Computed values

Within r2SCAN, Mg(NO₃)₃ (space group Cc) is found to have an elastic tensor component C46 of -6.5 GPa.
YPd₆P₄ (space group P6̄m2) was studied in r2SCAN (remark: elastically unstable), where its elastic tensor component C11 equals 141 GPa, its elastic tensor component C12 equals 165 GPa, its elastic tensor component C13 equals 111 GPa, its elastic tensor component C33 equals 200 GPa and its elastic tensor component C44 equals 21.3 GPa.
Mg₂Pt₃Al₂ (space group R3̄m) was studied in r2SCAN, where its elastic tensor component C11 equals 248 GPa, its elastic tensor component C12 equals 105 GPa, its elastic tensor component C13 equals 79.0 GPa, its elastic tensor component C33 equals 187 GPa, its elastic tensor component C44 equals 73.2 GPa and its elastic tensor component C14 equals 7.4 GPa.
C₇H₁₆NPSi (space group P2₁/m) was studied in r2SCAN+rVV10, where its elastic tensor component C11 equals 17.7 GPa, its elastic tensor component C12 equals 1.9 GPa, its elastic tensor component C13 equals 6.6 GPa, its elastic tensor component C22 equals 15.6 GPa, its elastic tensor component C23 equals 3.1 GPa and its elastic tensor component C33 equals 17.1 GPa.
Mn₂NiCuSb₂ (space group R3m) was studied in r2SCAN, where its elastic tensor component C11 equals 173 GPa, its elastic tensor component C12 equals 68.3 GPa, its elastic tensor component C13 equals 61.6 GPa, its elastic tensor component C33 equals 178 GPa, its elastic tensor component C44 equals 47.3 GPa and its elastic tensor component C14 equals -8.3 GPa.
Within r2SCAN, SrAg(SeO₃)₂ (space group C2/c) is found to have an elastic tensor component C11 of 47.1 GPa, an elastic tensor component C12 of 30.5 GPa, an elastic tensor component C13 of 31.2 GPa, an elastic tensor component C22 of 101 GPa, an elastic tensor component C23 of 53.7 GPa and an elastic tensor component C33 of 85.0 GPa.
Within r2SCAN, Ca₂ScRhO₆ (space group P2₁/c) is found to have an elastic tensor component C11 of 250 GPa, an elastic tensor component C12 of 138 GPa, an elastic tensor component C13 of 105 GPa, an elastic tensor component C22 of 273 GPa, an elastic tensor component C23 of 102 GPa and an elastic tensor component C33 of 295 GPa.
Within r2SCAN, LaTiGe (space group P4/nmm) is found to have an elastic tensor component C11 of 118 GPa, an elastic tensor component C12 of 54.6 GPa, an elastic tensor component C13 of 38.1 GPa, an elastic tensor component C33 of 89.8 GPa, an elastic tensor component C44 of 40.5 GPa and an elastic tensor component C66 of 61.5 GPa.
SrLa₅Bi₆ (space group C2/m) was studied in r2SCAN+rVV10, where its elastic tensor component C46 equals 17.6 GPa.
NiRu₂Pt₈ (space group C2/m) was studied in r2SCAN, where its elastic tensor component C44 equals 118 GPa, its elastic tensor component C55 equals 77.2 GPa, its elastic tensor component C66 equals 122 GPa, its elastic tensor component C15 equals -15.9 GPa, its elastic tensor component C25 equals 4.1 GPa and its elastic tensor component C35 equals 8.2 GPa.
Lu₂CoB₆ (space group Pbam) was studied in r2SCAN, where its elastic tensor component C44 equals 153 GPa, its elastic tensor component C55 equals 153 GPa and its elastic tensor component C66 equals 216 GPa.
Within r2SCAN, Na4SnO4 (space group P-1) is found to have an elastic tensor component C11 of 92.3 GPa, an elastic tensor component C12 of 32.8 GPa, an elastic tensor component C13 of 36.8 GPa, an elastic tensor component C22 of 98.6 GPa, an elastic tensor component C23 of 33.1 GPa and an elastic tensor component C33 of 89.4 GPa.